First-principles data

With HSE06, we obtain for a fluorine substitutional on tellurium (F_Te) in Al2SiTe [I-42d, no. 122] an E(-/+) - E_VBM of 1.10 eV and an E_CBM - E(-/+) of 0.49 eV. Calculations on a germanium-site vacancy (V_Ge) in CaMg3GeN4 [Cm, no. 8] with r2SCAN with HSE06 band edges yield an E(0/2+) - E_VBM of 0.95 eV, an E_CBM - E(0/2+) of 1.38 eV, an E(4-/3-) - E_VBM of 2.19 eV and an E_CBM - E(4-/3-) of 0.13 eV. With HSE06, we obtain for the hafnium-vacancy pair (Hf_Si–V_O) in alpha-quartz SiO2 (remark: Hf_Si–v_O(+2) may not be converged) an E(0/2+) - E_VBM of 3.23 eV and an E_CBM - E(0/2+) of 4.56 eV. With r2SCAN+rVV10 with HSE06 band edges, we obtain for a magnesium substitutional on yttrium (Mg_Y) in Rb2YScTe4 [P2/m, no. 10] (remark: further charges may be stable) an acceptor ionization energy (-/0) of 0.15 eV and an E_CBM - E(-/0) of 1.61 eV.